{"compound": "TeSe2", "space_group": "C2/m", "system": "sheet, 1 layer", "method": "r2SCAN+D3(BJ)", "cleavage energy [J/m2]": 0.33}
{"compound": "MgYPd4Sn2", "space_group": "R-3m", "system": "(10-10) surface, 6.7 Å film", "method": "DFT-LDA", "density of states within about 0.2 eV of the Fermi level [states/eV per atom]": 0.524}
{"compound": "CaTaN2", "space_group": "R-3m", "system": "(10-10) surface, 4.5 Å film", "method": "HSE", "computed band gap [eV]": 0.00}
{"compound": "CaCuSn", "space_group": "P31m, trigonal", "system": "neutral calcium interstitial, 27 atoms per supercell", "method": "r²SCAN", "largest shift of a host atom [Å]": 2.778}
{"compound": "Ti6CN2", "space_group": "P42/mnm", "system": "(001) surface, 4.6 Å film", "method": "r²SCAN", "work function [eV]": 3.24}
{"compound": "Ti15AgC16", "space_group": "Im-3m, cubic", "method": "r²SCAN", "density of states within about 0.4 eV of the Fermi level [states/eV per atom]": 0.183}
{"compound": "Mn2Fe2Co", "space_group": "R3m", "method": "r²SCAN", "formation energy [eV/atom]": 0.59}
{"compound": "ScMnGe", "space_group": "I4/mmm", "method": "r²SCAN", "lattice constant a [Å]": 3.908, "lattice constant c [Å]": 14.06}